Calculated properties

- Pm-3m AuZn(110) on I-42d AgInTe2(110): r2SCAN+rVV10 shortest distance across 2.64 Å, interface dipole 0.19 eV